{"compound": "reaction HCOOH* → HCOO* + H* on Ru(101̄5) precovered with 2.2 TMM per nm²", "system": "1.35 nm² cell, tmm: trimethylenemethane", "method": "harmonic transition-state theory on optB88-vdW//rev-vdW-DF2", "remark": "the same calculation in rev-vdW-DF2 missed its lab check on clean surfaces' barriers; the layer has a lower arrangement that the search missed; the barrier may be too high, as the path starts above the reactants' lowest state; counts from the reactant's rearranged layer; the top may be too high, as its layer is in a higher form than the reactant's; the search may have missed a lower arrangement of the layer; any barrier to entering the layer is left out", "log10 of the reactive sticking coefficient at 300 °C, neglecting site blocking by the layer": 0.0}